- cubic CoAl2S4 (Fd-3m, no. 227): r2SCAN cobalt 3d occupation number per atom 7.4, Co 3d-band center vs. VBM (occupied states) -2.38 eV, aluminum 3p occupation number per atom 1.7, sulfur 3p occupation number per atom 4.8, S 3p-band center vs. VBM (occupied states) -3.04 eV